trigonal HfB2 (hafnium diboride) [P-3m1], Al_B defect, substitution level 1/36 by r2SCAN => substitution energy 3.77 eV
rock-salt scandium monosulfide [Fm-3m], Gd_Sc defect, substitution level 1/16 by r2SCAN (remark: doubtful: it includes the strain energy of another functional's geometry) => substitution energy -0.03 eV
orthorhombic NbTe5 [Cmcm], Hf_Nb defect, substitution level 1/6 by r2SCAN+D3(BJ) => substitution energy -1.50 eV
rhombohedral Al3In5As8 [R3m], N_As defect (site 3 of 8), substitution level 1/24 by LDA (remark: doubtful: it includes the strain energy of another functional's geometry) => substitution energy 0.56 eV
orthorhombic OsPuB4 [Cmmm], Ru_Os defect, substitution level 1/4 by HSE06 (remark: not the ground state; doubtful: it includes the strain energy of another functional's geometry) => substitution energy -0.42 eV
monoclinic NbHf4S10 [C2/m], Sb_S defect (site 3 of 5), substitution level 1/30 by r2SCAN+D3(BJ) (remark: doubtful: the cells may differ in a second way, such as a distortion that only some of them made, so their differences needn't come from the stated change) => substitution energy 2.66 eV
hexagonal NaIBr2 [P63/mmc], Se_Br defect, substitution level 1/16 by HSE06 (remark: doubtful: it includes the strain energy of another functional's geometry) => substitution energy 1.81 eV
rhombohedral SnRh3Sr2 [R-3m], Pb_Sn defect, substitution level 1/4 by r2SCAN+SOC (remark: doubtful: it includes the strain energy of another functional's geometry) => substitution energy 0.75 eV
V3W5 [Im-3m], Zr substituting for W (next to 8 W), 1 in 20 by r2SCAN-L (remark: doubtful: it includes the strain energy of another functional's geometry) => substitution energy 1.54 eV
rhombohedral AlCuAg2Sc4 [R-3m], Au_Ag defect, substitution level 1/8 by MACE-MPA-0 (machine-learned potential) => substitution energy -1.05 eV
NaCl-type magnesium selenide, Bi_Mg defect, substitution level 1/16 by WC (remark: doubtful: it includes the strain energy of another functional's geometry) => substitution energy 3.62 eV
orthorhombic GaMg [Cmcm], Pb_Mg defect, substitution level 1/12 by SCAN (remark: doubtful: it includes the strain energy of another functional's geometry) => substitution energy 1.06 eV
Cr3Si-type NiV3, Nb_V defect, substitution level 1/24 by PBEsol => substitution energy 0.39 eV
tetragonal CuMoTi2 [P4/mmm], Mg_Ti defect, substitution level 1/16 by r2SCAN+rVV10 => substitution energy 1.11 eV
tetragonal Mo6NbTi [P4/mmm], W_Mo defect (site 2 of 3), substitution level 1/24 by PBEsol => substitution energy -0.08 eV
B2 IrAl [Pm-3m], Sb substituting for Ir, 1 in 16 by HSE06 => substitution energy 5.99 eV
Cu3PS2Se2 [Pmn21], Bi substituting for Se (site 1 of 2), 1 in 8 by r2SCAN+D4 (remark: doubtful: it includes the strain energy of another functional's geometry) => substitution energy 1.85 eV
δ-Ni2Al3, Pt_Al defect (6-fold site), substitution level 1/18 by HSE06 (remark: doubtful: it includes the strain energy of another functional's geometry) => substitution energy 1.43 eV
orthorhombic AuKRbAs [Ama2], Cd_Au defect, substitution level 1/8 by r2SCAN (remark: doubtful) => substitution energy 1.22 eV
rhombohedral La8P3NS3 [R-3m], As_P defect, substitution level 1/6 by r2SCAN => substitution energy 0.15 eV
orthorhombic ZrIBr2 [Amm2], Cl_I defect, substitution level 1/8 by r2SCAN+D3(BJ) => substitution energy -0.93 eV
monoclinic IrHf2Si2 [C2/m], Al_Si defect, substitution level 1/12 by r2SCAN => substitution energy 0.59 eV
cubic Ag3AsO4 (silver(I) arsenate) [P-43n], Cu_As defect, substitution level 1/4 by r2SCAN+rVV10 => substitution energy 5.39 eV
tetragonal In2Pd9La [P4/mmm], Cd_In defect, substitution level 1/4 by r2SCAN => substitution energy 0.84 eV
monoclinic Al3LaO6 [C2/c], Sr_La defect, substitution level 1/4 by AM05 (remark: doubtful: it includes the strain energy of another functional's geometry) => substitution energy 3.89 eV
211 MAX phase AlTi2C, Sn_Ti defect, substitution level 1/16 by PBEsol => substitution energy 3.44 eV
A15 Mo3Ge, Zn_Mo defect, substitution level 1/24 by LAK (remark: doubtful: it includes the strain energy of another functional's geometry) => substitution energy 1.50 eV
tetragonal Hg4CdTe5 [I-4], As_Te defect (next to 4 Hg), substitution level 1/15 by rVV10 (remark: doubtful: it includes the strain energy of another functional's geometry) => substitution energy 0.93 eV
monoclinic Zn6Cu5Pd [C2/m], Au_Zn defect (next to 6 Cu, 2 Pd and 4 Zn), substitution level 1/18 by SevenNet-0 (machine-learned potential) => substitution energy 0.07 eV
cubic NiIrScMg [F-43m], Au_Ir defect, substitution level 1/8 by PET-OMat-S (machine-learned potential) => substitution energy 0.12 eV
MgPb2Se3 [P-3m1], Cl substituting for Se (site 3 of 4), 1 in 18 by SOGGA (remark: doubtful: it includes the strain energy of another functional's geometry) => substitution energy -0.27 eV
tetragonal PdTa [P4/nmm], Bi_Pd defect, substitution level 1/16 by HSE06 (remark: doubtful: it includes the strain energy of another functional's geometry) => substitution energy 2.46 eV